the CH$_3$CH$_2$I* → CH$_2$CH$_2$I* + H* step on the (111) facet of Ir precovered with 1.9 hfac per nm² (1.61 nm² cell, hfac: hexafluoroacetylacetonate) was studied in rev-vdW-DF2 (remark: this method missed its lab check on clean surfaces' barriers; the clean surface's cell may differ in width), where its E$_{TS}$(covered) − E$_{TS}$(clean), both relative to the gas phase equals 0.49 eV.
NH$_2$O⁻-induced splitting of Ge(SiH$_3$)$_2$(OH)-SiH$_3$ (SiGe model cluster) at its Ge–Si bond under aqueous conditions (plus 3 explicit H2O, etchant conc. 1 M, proceeding associatively) was studied in LC-ωPBE-D3(BJ)/SMD//B3LYP-D4 (remark: this method missed its lab check; no saddle was found, so a constrained structure stands in for it), where its Gibbs free energy of TS2 (Ge–Si bond cleavage) relative to the separated reactants at 25 °C equals 103.7 kJ/mol.
Li-substituted polar orthorhombic HfO$_2$ with Li on 6.25% of cation sites and 4.69% of the O sites vacant to compensate it (unstressed, disorder represented by a single Hf$_{30}$Li$_2$O$_{61}$ quasirandom cell) was studied in DFT-HSE06 (remark: not checked against measurements; uncertain, as one strain is very soft), where its polycrystalline bulk modulus in the Hill approximation equals 193 GPa and its polycrystalline shear modulus in the Hill approximation equals 88 GPa.
Within r2SCAN on HSE06 geometries, La on Hf's site next to Zr on Hf's site in monoclinic HfO2 (space group P21/c) (charge +2, spin 3/2, about C1 symmetry, nucleus: O with 2 Hf at 2.05 to 2.11 Å, 1 O at 2.10 Å and 1 La at 2.34 Å, 6.03 Å from the atom with the most spin) is found to have an oxygen-17 quadrupole coupling constant (QCC) of -7.38 MHz and a net spin within the atom's Voronoi cell of 0.460 electrons.
A Ga atom (neighbours O at 1.85, 1.89, 1.96 and 2.24 Å; H at 1.60 Å; nearest metal Ga at 2.89 Å; 1.6 Å from the defect) at an O vacancy holding one H (charge +1; as H on metal; the missing O was bonded to 2 Ga and 1 Zn; nearest metals Ga at 1.8 Å, Zn at 2.0 Å, Ga at 3.1 Å, Ga at 3.5 Å and Zn at 3.6 Å) in amorphous Ga-Zn oxide (Ga:Zn = 1:1) was studied in r2SCAN ΔSCF (remark: not checked against measurements; a learned potential made the glass; without the cell's charged background, about 0.2 eV higher per unit of positive charge), where its gallium 2p core-level binding energy minus its mean value in the film without defects equals 0.27 eV.
Within optB88-vdW on rev-vdW-DF2 geometries, an ordered monolayer of the carboxylic acid C12H24O3 (R-COOH → RCOO* + ½ H2, R = 11-hydroxyundecyl) on bare Ta(110) substrate (1-molecule cell, 4.35 molecules/nm²) (remark: not checked against measurements; a carboxylate has bent over, and binds through its carbon too) is found to have an average reaction energy per adsorbate (uncoated surface and gas as reference, negative = favourable) of -4.63 eV.
Within DFT-r2SCAN, interstitial Cl in AlTiN$_2$ (space group I4$_1$/amd) (other low-lying configuration, Cl substitutes for a kicked-out N, surrounded by 3 Al, 3 Ti, 5 N, distorted N sublattice, 0.10 Å off nearest ideal N site) (remark: rough, from a coarse k-mesh) is found to have an Ω$_{rel}$ of 22.2 Å3.
Within HSE06-D3(BJ)//r2SCAN+rVV10 with a CCSD(T) cluster correction, the reaction O-H* + O-PO(OMe)2* → (O)2PO(OMe)* + MeOH (later ligand exchange; following O-H* + PO(OMe)3 → O-PO(OMe)2* + MeOH; the grafted P is bonded to one O of the surface) on amorphous SiO2 with 4.1 OH per nm² (1.45 nm² cell) (remark: not checked against measurements; one patch of a glass that a learned potential made) is found to have an energy of the separated products relative to the initial state of 0.81 eV, a ΔE$_{rxn}$ to the adsorbed products, prior to product desorption of 0.47 eV and a desorption energy of the gaseous byproduct of 0.34 eV.
Mo/Ag(111) (single adatom, 1.5% biaxial compression) was studied in DFT-PBEsol (remark: the same calculation in r2SCAN+rVV10 missed its lab check on metal adatoms), where its ΔE$_{ads}$ from the free atom (negative = exothermic) equals -2.219 eV.
Within HSE06-D3(BJ)//r2SCAN+rVV10, the reaction O-H* + InCp → O-In* + CpH (first ligand exchange) on hydroxylated rutile SnO2(110), with 4.7 terminal OH and 4.7 bridging OH per nm² (1.29 nm² cell) (remark: not checked against measurements; a bond of the adsorbed molecule has already changed; its electronic state is in doubt; sensitive to the slab's thickness) is found to have an adsorption energy of the reactant before it reacts (negative values mean binding) of -0.98 eV.
Within optB88-vdW//rev-vdW-DF2, surface dissociation of OH* to H* + O* on Ru(10$\bar{1}$5) precovered by oxygen (8.9 atoms nm⁻²) (A = 1.35 nm²) (remark: the same calculation in rev-vdW-DF2 missed its lab check on clean surfaces' barriers; the layer rearranges into a higher form than its reference, and a lower one may exist; the barrier may be too high, as the path starts above the reactants' lowest state; the search may have missed a lower arrangement of the layer) is found to have an activation energy of the reverse reaction from the separately adsorbed products of 0.65 eV.
a single Ag adatom on 3% biaxially tensile-strained Mo(110) was studied in transition-state theory on PBEsol with r2SCAN+rVV10's prefactor (remark: not checked against measurements), where its per-path rate constant for hopping in the lowest-barrier direction at 25 °C equals 2.4e+08 s⁻¹, its per-path rate constant for hopping in the lowest-barrier direction at 100 °C equals 1.1e+09 s⁻¹, its per-path rate constant for hopping in the lowest-barrier direction at 250 °C equals 6.9e+09 s⁻¹ and its per-path rate constant for hopping in the lowest-barrier direction at 400 °C equals 1.9e+10 s⁻¹.
Within r2SCAN+rVV10 on r2SCAN geometries, a single interstitial Ni atom in a-Y$_2$Si$_2$O$_7$ (charge state +3, E$_F$ at midgap, averaged over the lowest-energy site of each cell) (remark: not checked against measurements; a learned potential made the glass) is found to have a solution energy relative to bulk Ni of 3.51 eV and a solution energy relative to a free Ni atom of -1.34 eV.
Within G0W0@ωB97X-D3(BJ)//ωB97X-D3(BJ), gaseous SnPhCl3 (name: trichloro(phenyl)tin) is found to have a negative of the energy of occupied level 1 relative to vacuum, counted from the highest, degenerate levels grouped of 9.9 eV.
a single Ti adatom at a triangular-microfacet step edge (B step) on the (111) face of Cu was studied in transition-state theory on PBEsol with r2SCAN+rVV10's prefactor (remark: the same calculation in r2SCAN+rVV10 missed its lab check on barriers), where its rate constant k(25 °C) per path for descent of the step by hopping equals 0.0012 s⁻¹, its rate constant k(100 °C) per path for descent of the step by hopping equals 1.3 s⁻¹, its rate constant k(250 °C) per path for descent of the step by hopping equals 3800 s⁻¹ and its rate constant k(400 °C) per path for descent of the step by hopping equals 310000 s⁻¹.
One impact of a neutral 15 eV Ar atom on bare Si0.5Ge0.5(100), with buckled dimers (p(2×2)) (incident along the normal, aimed at a point 0.1 Å from the highest atom, which is Ge, on a line that passes 0.09 Å from Ge at the top and 1.84 Å from Ge 1.7 Å below the top, slab at 0 K, depths below the host's highest atom, negative above it) was studied in r2SCAN molecular dynamics (remark: one trajectory, not a mean), where its distance of the incident particle from the nearest target atom 78.2 fs into the simulation equals 4.16 Å.